When a near-interface Si-O bond in monoclinic HfO$_{2}$(001) on a-SiO$_{2}$ (0.6 Å into the amorphous SiO2 from interface 1, total charge 0, reaction: Si-O + NH3 → Si-NH2 + H-O) is calculated with r²SCAN + harmonic transition-state theory (remark: one path at one site in one model; the bonds that change differ from those named; more than one step, with one saddle converged; only H's modes are counted, with one too many at the saddle; no tunnelling; not checked against measurements), the H/D KIE for the forward step at 125 °C is 2.5, the H/D KIE for the forward step at 400 °C is 1.6, the reverse H/D kinetic isotope effect at 125 °C is 1.8 and the reverse H/D kinetic isotope effect at 400 °C is 1.4. When an ordinary near-interface As–As bond in Al$_{2}$O$_{3}$/In$_{0.5}$Ga$_{0.5}$As(001) (As-terminated substrate) (1.2 Å into the In0.5Ga0.5As from interface 2, the lower As-terminated (001) face of In0.5Ga0.5As against Al2O3, total charge 0, reaction: among the atoms of As-As + HF, a step that breaks As-H, As-As and Al-F and forms As-As, As-H, Al-O, Al-F, O-Al and Al-F) is calculated with r²SCAN + harmonic transition-state theory (remark: one path at one site in one model; a more direct path may be much lower; only H's modes are counted, with one too many at the saddle; no tunnelling; not checked against measurements), the H/D KIE for the forward step at 125 °C is 0.6, the H/D KIE for the forward step at 400 °C is 0.8, the reverse H/D kinetic isotope effect at 125 °C is 0.6 and the reverse H/D kinetic isotope effect at 400 °C is 0.8. When a Si dangling bond (backed by two Si and one Ge, a model of the Pb1 centre) near the interface of SiO2 on Si0.5Ge0.5(001) strained to Si (1.0 Å into the Si0.5Ge0.5 from interface 1, total charge 0, reaction: Si• + HF → Si-F + H) is calculated with r²SCAN + harmonic transition-state theory (remark: one path at one site in one model; a route with other bond changes is lower; the released atom ends up bonded, not free; only H's modes are counted; no tunnelling; not checked against measurements), the H/D KIE for the forward step at 125 °C is 5.9, the H/D KIE for the forward step at 400 °C is 2.9, the reverse H/D kinetic isotope effect at 125 °C is 2.9 and the reverse H/D kinetic isotope effect at 400 °C is 1.9. When an O vacancy near the interface of amorphous SiO$_{2}$ on monolayer MoS$_{2}$ (8.0 Å into the amorphous SiO2 from interface 1, total charge 0, reaction: Si-Si + H2 → Si-H + H-Si) is calculated with r²SCAN+rVV10 + harmonic transition-state theory (remark: one path at one site in one model; may include a change elsewhere in the stack; only H's modes are counted; no tunnelling; not checked against measurements), the H/D KIE for the forward step at 125 °C is 1.7, the H/D KIE for the forward step at 400 °C is 1.9, the reverse H/D kinetic isotope effect at 125 °C is 2.4 and the reverse H/D kinetic isotope effect at 400 °C is 1.8. We ran r²SCAN + harmonic transition-state theory on a Si dangling-bond defect with one Si-O and two Si-Si back bonds near the interface between the HfO$_{2}$/SiO$_{2}$ gate dielectric and Si(001) (model 2) (0.5 Å into the Si from interface 1, the upper (001) face of Si against SiO2, total charge 0, reaction: Si• + HF → Si-F + H) (remark: one path at one site in one model; the released atom ends up bonded, not free; the reactants have a lower arrangement; only H's modes are counted, with one too many at the saddle; no tunnelling; not checked against measurements) and found that its H/D KIE for the forward step at 125 °C is 2.7 and its H/D KIE for the forward step at 400 °C is 1.7. We ran r²SCAN + harmonic transition-state theory on a N3≡Ga• dangling bond near the Al$_{2}$SiO$_{5}$/GaN(0001) interface (0.9 Å into the GaN from interface 1, the Ga face, (0001), of GaN against Al2SiO5, total charge 0, reaction: Ga-H + H′2 → Ga-H′ + HH′) (remark: one path at one site in one model; only H's modes are counted; no tunnelling; not checked against measurements) and found that its H/D KIE for the forward step at 125 °C is 2.3, its H/D KIE for the forward step at 400 °C is 2.0, its reverse H/D kinetic isotope effect at 125 °C is 2.4 and its reverse H/D kinetic isotope effect at 400 °C is 2.0.